Relaxed structures from a DFT study of an O vacancy near the interface of HfO2 on GaN(0001)

They can include metastable forms and reference structures, such as a clean host or a free molecule. Learned potentials proposed many of the starting structures, and made any amorphous part.

A periodic cell (Ga150H8Hf72N150O145, charge +1, net moment 1 μB), relaxed in HSE06:
525
Lattice="11.037 11.47 0 -11.92 11.47 0 0.3635 -0.1144 23.3649" pbc="T T T"
N -2.54 2.614 0.071
N 2.564 3.985 0.127
N -0.523 4.734 0.138
N -6.618 6.399 0.137
N 4.898 6.379 0.116
N -1.234 7.875 0.103
N -10.501 10.249 0.11
N 0.989 10.253 0.119
N -5.208 11.891 0.061
N 6.273 11.889 0.099
N -2.95 14.063 0.129
N 5.345 14.831 0.07
N -6.161 14.868 0.098
N 2.123 15.465 0.09
N -1.681 19.341 0.109
N 0.578 1.64 0.186
N 1.848 7.024 0.17
N -4.5 8.636 0.182
N 6.995 8.626 0.221
N -7.345 9.337 0.179
N 4.167 9.342 0.216
N 0.116 13.045 0.22
N -0.931 16.19 0.184
N 1.364 18.495 0.203
N -3.486 5.647 0.27
N -2.158 10.921 0.336
N 9.33 10.94 0.313
N -8.268 12.457 0.342
N -3.905 17.094 0.274
N 3.233 12.446 0.402
Ga 4.359 4.58 0.743
Ga 0.559 8.424 0.71
Ga -2.674 9.073 0.723
Ga 3.943 16.033 0.709
Ga 0.087 19.907 0.736
Ga -3.113 20.563 0.721
Ga -0.765 2.932 0.81
Ga -3.929 3.793 0.775
Ga 1.245 5.266 0.806
Ga -1.657 6.109 0.826
Ga -5.652 10.073 0.824
Ga 5.832 10.076 0.846
Ga -8.696 10.605 0.759
Ga 2.797 10.592 0.777
Ga -3.443 12.305 0.797
Ga 8.036 12.329 0.786
Ga -4.388 15.254 0.794
Ga 0.817 16.712 0.849
Ga -2.09 17.576 0.846
Ga -4.858 6.868 0.938
Ga 3.563 7.615 0.902
Ga -6.539 13.106 0.852
Ga 4.956 13.092 0.895
Ga -9.679 13.687 0.918
Ga 1.801 13.666 0.893
Ga -1.165 14.369 0.88
Ga 3.098 19.082 0.926
Ga -11.819 11.432 0.956
Ga -0.344 11.371 1.009
Ga -5.284 18.323 0.962
N 4.438 4.585 2.736
N 0.511 8.395 2.713
N -2.605 9.139 2.721
N -8.754 10.678 2.747
N 4.001 16.047 2.712
N 0.062 19.873 2.721
N -3.042 20.619 2.722
N -0.808 3.015 2.789
N -3.906 3.824 2.751
N 1.35 5.321 2.77
N -1.706 6.108 2.78
N -4.82 6.864 2.842
N 3.581 7.624 2.829
N -5.665 9.983 2.778
N 5.824 9.982 2.804
N 2.727 10.667 2.771
N -3.46 12.235 2.756
N 8.025 12.244 2.753
N -6.546 13.018 2.788
N 4.939 13.017 2.821
N -9.65 13.737 2.847
N 1.825 13.734 2.832
N -1.243 14.477 2.824
N -4.351 15.289 2.762
N 0.914 16.787 2.79
N -2.147 17.576 2.793
N 3.129 19.102 2.836
N -0.379 11.413 2.901
N -5.256 18.328 2.86
N -0.819 22.902 2.862
Ga -2.579 2.546 3.412
Ga 2.69 4.07 3.418
Ga -0.4 4.808 3.419
Ga -3.461 5.595 3.425
Ga 4.886 6.34 3.446
Ga 1.796 7.107 3.403
Ga -1.258 7.899 3.38
Ga -4.356 8.673 3.404
Ga 7.128 8.674 3.415
Ga -7.428 9.433 3.406
Ga 4.058 9.422 3.413
Ga 0.982 10.137 3.435
Ga -10.507 10.16 3.417
Ga -2.177 10.913 3.416
Ga 9.31 10.928 3.406
Ga 6.273 11.748 3.436
Ga -5.219 11.751 3.423
Ga -8.311 12.459 3.41
Ga 3.168 12.451 3.41
Ga -3.028 14.008 3.418
Ga -6.132 14.81 3.4
Ga 5.359 14.812 3.396
Ga 2.261 15.528 3.411
Ga -0.842 16.279 3.435
Ga -3.906 17.061 3.442
Ga 4.446 17.807 3.425
Ga 1.346 18.584 3.409
Ga -1.708 19.377 3.389
Ga 0.497 1.761 3.462
Ga 0.068 13.214 3.476
N 0.496 1.772 5.405
N -2.58 2.539 5.379
N 2.707 4.071 5.377
N -0.386 4.825 5.383
N -3.463 5.601 5.377
N 4.91 6.359 5.391
N 1.815 7.114 5.369
N -1.262 7.893 5.352
N -4.348 8.661 5.359
N 7.13 8.656 5.372
N -7.431 9.419 5.357
N 4.049 9.41 5.37
N 0.956 10.161 5.387
N -2.157 10.935 5.367
N 9.325 10.94 5.364
N -5.221 11.725 5.367
N 6.263 11.719 5.38
N -8.313 12.471 5.362
N 3.163 12.466 5.365
N 0.057 13.235 5.412
N -3.027 14.009 5.376
N -6.118 14.79 5.357
N 5.367 14.789 5.35
N 2.266 15.539 5.366
N -0.833 16.297 5.39
N -3.912 17.071 5.391
N 4.471 17.831 5.369
N 1.369 18.591 5.364
N -1.709 19.368 5.356
N 0.511 21.644 5.37
Ga 2.274 2.276 5.989
Ga -0.821 3.053 6.04
Ga -3.904 3.816 6
Ga 4.473 4.579 6.01
Ga 1.377 5.337 6.02
Ga -1.696 6.114 6.012
Ga -4.794 6.881 5.994
Ga 6.675 6.882 6.019
Ga 3.581 7.635 6.009
Ga 0.495 8.382 6.018
Ga -2.584 9.157 6.016
Ga 8.888 9.167 6.019
Ga -5.667 9.936 5.99
Ga 5.809 9.931 6.005
Ga -8.759 10.688 5.989
Ga 2.725 10.679 5.999
Ga -0.384 11.436 5.997
Ga 11.093 11.449 5.997
Ga -3.457 12.22 6.01
Ga 8.023 12.222 6.019
Ga -6.548 12.998 5.984
Ga 4.933 12.994 5.974
Ga 1.836 13.743 5.984
Ga -1.266 14.514 6.03
Ga -4.35 15.284 6.006
Ga 4.038 16.047 5.984
Ga 0.936 16.809 6.002
Ga -2.147 17.589 6.014
Ga 3.142 19.109 5.983
Ga 0.051 19.868 6.005
N 2.278 2.27 7.938
N -5.665 9.937 7.937
N -8.761 10.688 7.934
N 2.721 10.682 7.946
N -6.533 12.994 7.932
N 4.943 12.987 7.921
N 1.835 13.749 7.93
N 4.049 16.05 7.924
N 3.142 19.11 7.942
N -0.812 3.058 8.018
N 4.484 4.581 7.957
N 1.385 5.334 7.988
N -1.694 6.113 7.976
N -4.789 6.889 7.953
N 6.67 6.89 7.983
N 3.581 7.636 7.971
N 0.49 8.383 7.974
N -2.577 9.169 7.974
N 8.889 9.176 7.977
N 5.804 9.929 7.954
N -0.382 11.453 7.95
N 11.095 11.462 7.952
N -3.444 12.219 7.961
N 8.026 12.214 7.977
N -1.258 14.521 7.998
N -4.337 15.286 7.96
N 7.138 15.287 7.956
N 0.938 16.813 7.967
N -2.153 17.592 7.976
N 0.048 19.871 7.96
Ga -8.3 12.473 8.54
Ga 3.176 12.477 8.528
Ga 2.291 15.531 8.529
Ga 0.525 1.758 8.6
Ga 2.725 4.046 8.568
Ga -3.464 5.609 8.583
Ga 4.9 6.365 8.613
Ga 1.822 7.123 8.615
Ga -1.276 7.892 8.646
Ga -4.344 8.679 8.607
Ga 7.125 8.681 8.634
Ga -7.426 9.426 8.562
Ga 4.049 9.417 8.6
Ga 0.945 10.179 8.558
Ga -2.13 10.945 8.635
Ga 9.353 10.946 8.64
Ga -5.211 11.713 8.572
Ga 6.249 11.704 8.587
Ga 0.081 13.223 8.577
Ga -3.033 13.995 8.599
Ga 8.443 13.997 8.596
Ga -6.108 14.777 8.571
Ga 5.365 14.767 8.55
Ga -0.835 16.321 8.603
Ga -3.926 17.081 8.592
Ga 4.475 17.836 8.552
Ga 1.377 18.606 8.578
Ga -1.719 19.378 8.624
Ga 0.503 21.665 8.56
Ga -0.379 4.857 8.653
N 2.753 4.004 10.509
N -3.479 5.612 10.536
N -7.42 9.429 10.512
N 0.946 10.184 10.493
N -5.183 11.72 10.515
N 6.252 11.702 10.536
N -8.266 12.458 10.47
N 3.19 12.488 10.454
N -6.089 14.784 10.515
N 5.361 14.767 10.493
N 2.323 15.523 10.472
N 4.462 17.836 10.504
N 0.507 21.673 10.499
N 0.548 1.763 10.577
N 4.873 6.364 10.584
N 1.808 7.115 10.586
N -1.283 7.896 10.606
N -4.352 8.703 10.559
N 7.117 8.706 10.589
N 4.045 9.429 10.559
N -2.11 10.963 10.598
N 9.377 10.957 10.607
N 0.107 13.229 10.552
N -3.03 13.992 10.577
N 8.43 13.989 10.573
N -0.836 16.329 10.597
N -3.948 17.087 10.55
N 1.361 18.599 10.559
N -1.718 19.388 10.578
N -0.37 4.864 10.666
Ga 2.357 2.228 11.134
Ga -0.815 3.039 11.081
Ga -4.798 6.915 11.092
Ga 6.656 6.931 11.145
Ga 0.483 8.436 11.136
Ga -8.759 10.692 11.087
Ga 2.71 10.721 11.073
Ga -6.505 12.993 11.111
Ga 4.939 12.987 11.146
Ga 1.9 13.745 11.066
Ga -1.241 14.508 11.076
Ga -4.345 15.291 11.128
Ga 7.098 15.3 11.094
Ga 4.076 16.05 11.114
Ga 0.987 16.761 11.063
Ga 3.152 19.126 11.105
Ga 0.041 19.928 11.124
Ga 4.481 4.547 11.174
Ga 1.479 5.277 11.174
Ga 3.563 7.67 11.204
Ga -5.678 9.99 11.193
Ga -0.339 11.427 11.218
Ga -3.455 12.189 11.22
Ga 8 12.169 11.165
Ga -2.198 17.623 11.213
Ga -1.76 6.141 11.316
Ga -2.592 9.181 11.324
Ga 8.883 9.181 11.332
Ga 5.779 9.97 11.277
Ga 11.144 11.444 11.261
O -0.931 2.768 12.93
O 2.102 5.279 12.943
O -5.063 6.943 12.931
H -2.626 9.282 12.875
H 8.863 9.266 12.891
O -8.858 10.812 12.915
O 2.527 11.002 12.863
O -6.477 12.882 12.919
O 4.852 12.872 12.949
O -1.257 14.275 12.929
O 1.407 16.661 12.887
O 6.399 6.981 12.999
O 0.665 8.562 13.011
O -9.436 13.527 13.022
O 1.96 13.872 12.98
O 7.024 15.278 12.974
O -7.21 15.759 13.012
O 4.234 15.968 13.021
O -2.561 17.787 12.998
O 3.057 19.248 12.967
O 0.229 20.064 13.007
O -2.147 6.256 13.109
O 3.399 7.907 13.084
O 5.684 10.012 13.149
O -5.788 10.101 13.065
O -0.108 11.432 13.094
O -11.522 11.494 13.127
O 7.86 12.124 13.079
O -4.256 15.31 13.062
O -3.519 12.209 13.153
Hf 1.223 18.514 13.816
Hf 1.591 6.965 13.892
Hf 8.306 13.995 13.921
Hf 0.617 1.914 13.988
Hf -6.203 8.284 14.006
Hf -7.941 12.29 13.989
Hf 0.176 13.214 13.988
Hf -2.989 14.033 14.014
Hf -5.568 16.664 14.012
Hf -5.135 5.231 14.145
Hf 2.621 15.501 14.136
Hf 5.093 8.16 14.243
Hf 3.528 12.202 14.189
Hf 1.302 10.096 14.345
Hf -10.248 10.138 14.417
Hf 6.946 11.116 14.621
Hf 3.538 4.309 14.691
O 0.022 5.933 14.729
O 4.775 6.216 14.73
Hf -4.439 11.136 14.693
O -4.462 9.029 14.834
O -0.403 17.752 14.839
Hf -2.419 17.757 14.887
O 4.456 17.941 14.913
O 1.547 3.454 14.986
Hf -1.965 6.102 15.027
O -2.459 4.091 15.117
O 6.811 9.01 15.058
O 3.199 10.331 15.123
O 1.521 12.185 15.106
O 0.923 14.725 15.222
O -8.57 10.776 15.345
O -1.462 13.129 15.315
O 2.036 17.123 15.327
O 1.529 19.69 15.349
O -1.122 1.821 15.35
O -6.294 11.882 15.414
O 3.498 13.986 15.388
O -2.04 15.819 15.438
O 2.472 5.917 15.459
O 1.505 8.235 15.516
O -10.647 12.219 15.478
O 7.257 13.148 15.473
O -8.119 13.735 15.525
O -6.345 15.446 15.532
O -4.353 17.296 15.537
O -3.939 6.327 15.633
O 5.14 11.847 15.56
O -4.14 13.118 15.612
O 5.669 15.538 15.733
O -0.064 10.125 15.823
O 8.607 10.76 15.836
O -0.611 21.297 15.829
O -6.99 8.73 15.909
O -2.831 10.66 15.9
O 4.323 8.392 16.23
Hf 0.152 16.331 16.246
O -2.42 19.308 16.248
Hf 0.785 4.841 16.313
O -1.733 7.843 16.313
Hf 3.131 18.509 16.452
Hf -3.656 8.704 16.611
Hf 10.561 11.608 16.634
Hf -6.076 13.681 16.621
Hf 7.892 9.038 16.725
Hf -1.176 11.555 16.694
Hf 5.599 13.692 16.71
Hf -7.203 10.585 16.832
Hf -2.737 14.341 16.843
Hf -1.99 3.035 16.934
O -1.278 5.054 16.935
Hf 4.228 10.391 16.899
O -5.116 10.178 17.033
Hf 2.112 13.657 17.012
Hf 2.354 2.099 17.129
Hf 2.999 7.125 17.055
O 2.609 4.234 17.17
Hf 0.059 8.54 17.203
O 6.243 10.217 17.22
O 4.282 17.021 17.203
O 0.238 3.162 17.328
O 4.657 5.84 17.35
Hf -4.731 5.361 17.418
O -4.566 14.944 17.376
Hf -5.263 16.963 17.43
Hf -0.633 19.908 17.381
O 0.777 6.495 17.525
O 0.331 12.853 17.467
O 1.75 15.695 17.452
O 7.157 14.858 17.587
O -0.308 17.821 17.55
O 3.077 11.953 17.688
O -0.982 15.313 17.67
O -8.448 11.962 17.83
O -4.702 7.47 17.892
O 6.987 7.473 17.851
O 2.059 8.847 17.929
O 0.943 0.851 17.954
O 9.458 12.821 18.022
O 1.156 20.404 18.002
O -2.117 12.803 18.08
O -7.48 14.229 18.134
O 3.958 14.343 18.055
O -0.779 10.198 18.212
O -5.942 12.211 18.178
O -1.478 21.605 18.166
O 5.604 12.395 18.358
O 2.716 18.316 18.511
O -3.271 9.468 18.64
O -3.43 17.15 18.643
O -2.994 5.91 18.729
O -7.072 9.692 18.682
Hf 3.829 4.647 18.816
O 8.133 9.571 18.763
Hf 3.234 16.287 18.77
Hf -1.031 5.756 18.85
O 4.402 9.833 18.891
Hf -1.534 16.942 19.015
O 3.049 6.627 19.115
O -0.797 7.736 19.132
Hf -5.107 10.476 19.083
Hf 0.052 2.178 19.233
Hf -0.415 13.725 19.189
O 5.42 16.371 19.231
O -1.707 19.072 19.215
O 2.091 2.91 19.329
Hf 6.33 10.571 19.255
O 1.796 13.951 19.339
O -6.049 16.271 19.259
O -1.285 3.778 19.442
Hf -8.675 8.75 19.509
Hf -7.595 12.556 19.633
Hf 3.837 12.68 19.581
Hf -3.684 7.578 19.723
Hf -3.966 19.049 19.682
Hf 2.839 8.92 19.781
O -1.896 15.036 19.815
Hf -1.837 10.442 19.914
Hf 9.613 10.479 19.983
O -0.566 12.08 20.332
O -0.128 0.538 20.443
O -5.122 8.898 20.431
O 6.442 8.854 20.432
O -9.008 10.517 20.439
O 2.266 10.699 20.36
O -3.582 11.57 20.351
O 1.259 16.497 20.354
O 7.877 11.648 20.461
O -6.181 11.468 20.648
O -6.35 13.909 20.694
O 5.095 13.992 20.667
O 5.233 11.559 20.77
O 0.896 19.141 20.791
O 1.335 5.121 20.919
O 1.39 7.894 20.939
O -2.446 8.68 20.928
O 3.904 4.635 20.969
O -1.403 5.913 21.008
O -7.505 7.697 21.017
O 3.557 16.187 20.975
O 4.029 7.903 21.137
Hf 5.704 15.89 21.096
O -1.727 17.268 21.101
O -2.905 20.225 21.07
O -0.674 21.237 21.104
O -4.608 6.46 21.211
O -9.032 12.901 21.219
O 7.527 14.886 21.209
Hf -5.76 15.825 21.181
O -4.965 17.878 21.156
O 0.132 2.847 21.27
Hf -0.613 7.845 21.311
O -0.367 9.889 21.267
O -0.119 14.399 21.315
O -4.008 14.805 21.327
Hf -1.103 19.286 21.322
O 2.547 12.899 21.419
Hf 1.823 14.767 21.376
Hf 2.089 3.323 21.475
Hf 2.681 6.406 21.472
Hf -4.813 12.739 21.452
Hf 6.617 12.83 21.519
Hf -1.491 3.943 21.599
Hf -10.404 11.271 21.556
Hf 0.975 11.425 21.64
Hf 2.194 17.845 21.563
Hf -1.898 15.301 21.792
Hf -5.773 8.007 22.075
Hf 5.81 7.98 22.07
H -3.228 5.763 22.645
H -1.676 10.806 22.693
H 9.772 10.867 22.668
H -7.965 12.449 22.693
H 3.549 12.42 22.748
H -3.665 17.218 22.651
